Calculated properties

Q: What does r2SCAN give for Ru5Cu in P-62m, No. 189?
A: The density of states within about 0.2 eV of the Fermi energy is 0.833 states/eV per atom, the ħω_p (directional average) is 4.388 eV, the ħω_p,ab is 4.278 eV, the bare c-axis plasma frequency ω_p,c is 4.598 eV, the bulk resistivity × MFP, directional mean is 9.840 10⁻¹⁶ Ω m² and the ρ_0λ within the basal plane is 10.57 10⁻¹⁶ Ω m².